Calculated properties

Compound; Symmetry; Functional; Remark; Mixing energy relative to Ag and Co in the Fm-3m structure [meV per atom]
CoAg; P4/mmm; WC; doubtful: it includes the strain energy of another functional's geometry; 480.1